DFT results

vdW-DF2 gives Sb substituting for Bi (site 2 of 2) in Ag2Bi2O2SSe [P4mm] (1 in 8) (remark: doubtful: it includes the strain energy of another functional's geometry) a substitutional energy of 0.40 eV.
r2SCAN+D3(BJ) gives Pd_Hf in hafnium trisulphide [P2₁/m] (1 in every 8 substituted) a lattice constant a of 5.071 Å, a b-axis lattice constant of 3.612 Å, a length of lattice vector c of 9.027 Å, a mean distance between the dopant and its 8 nearest neighbours of 2.693 Å and a volume change per atom of 0.677 %.
DFT (r2SCAN) gives In₄Al₄PNAs₆ [I4̄2m] a formation energy from the elements of -0.42 eV atom⁻¹.
DFT (PBEsol) predicts that the Zr₆C₂N(110) surface [P4₂/mnm] (film 7.7 angstroms in thickness) has a work function φ of 3.32 eV.